Computed values

DFT-r2SCAN run on Sn3Co8Sc5 [Pm-3m, no. 221] finished: E_f = -0.32 eV atom⁻¹
DFT-r2SCAN run on PdCo3 [Pm-3m, no. 221] finished: E_f = 0.05 eV atom⁻¹
DFT-r2SCAN run on Ba3P2F4 [P2/c, no. 13] finished: E_f = -3.10 eV atom⁻¹
DFT-r2SCAN run on Sn3Ge2 [P-3, no. 147] finished: E_f = 0.04 eV atom⁻¹
r²SCAN+rVV10 run on In4NiC2 [C2/m, no. 12] finished: E_f = -0.04 eV atom⁻¹
DFT-r2SCAN run on Ruddlesden–Popper bilayer strontium ruthenate [Ccce, no. 68] finished: E_f = -2.23 eV atom⁻¹
DFT-r2SCAN run on Ru2Ti2Si [P2_1/m, no. 11] finished: E_f = -0.87 eV atom⁻¹
SCAN run on MnTiO4 [I41md] finished: E_f = -2.71 eV atom⁻¹
DFT-r2SCAN run on MgSc4Si2 [C2/m, no. 12] finished: E_f = -0.48 eV atom⁻¹
DFT-PBEsol run on Fe2MnTi3N [Fd-3m, no. 227] finished: E_f = -0.81 eV atom⁻¹
r²SCAN+rVV10 run on PtSmGeBr7 [C2/m, no. 12] finished: E_f = -1.16 eV atom⁻¹
DFT-r2SCAN run on Hf3Si5 [Cmcm], no spin finished: E_f = -0.63 eV atom⁻¹